Computed values

formula; symmetry; system; theory; remark; result; observed
Co₃NiMn₄; Im3̄m; -; PET-OMat-S (machine-learned potential); -; volume 11.9 Å3/atom; -
AgIn₂Sn₂; Fmm2; -; HISS; -; volume 24.5 Å3/atom; -
ordered AlP₀.₂Sb₀.₈; I4̄; -; EV93; -; "relative permittivity εr (electronic contribution, averaged over directions) 10.29; n_avg (long-wavelength limit, mean over directions) 3.208"; -
Al₅B₂P₂Sb₅; R3m; -; PET-MAD-S 1.6 (machine-learned potential); -; bulk modulus K 65 GPa; -
NiAgTe; P4/nmm; -; r²SCAN; -; "ρ_calc 8.733 g/cc; nearest-neighbor distance averaged over all atoms 2.666 Å; unit-cell edge length a 4.263 Å; lattice parameter c 6.154 Å; mean distance between the silver site and the 10 closest atoms 2.928 Å"; -
AlB2-type hafnium diboride; P6/mmm; uniaxial [112̄0] strain of +1.5%; rev-vdW-DF2; without LO-TO splitting; ω_max(Γ) 797 cm-1; -
PbSnS₂; R3̄m; +0.5% biaxial strain parallel to (0001); r²SCAN; -; "unit-cell edge length a 4.190 Å; lattice parameter c 20.32 Å; ρ_calc 6.290 g/cc; nearest-neighbor distance averaged over all atoms 2.937 Å; shortest Sn–neighbor distance in the first coordination shell 2.921 Å; maximum first-shell bond length around tin 2.921 Å"; unstrained PbSnS2 (teallite, Pnma): density 6.36 g/cm³
TaTiMo2; Cmmm; -; EAM (force field); -; volume 16.6 Å3/atom; -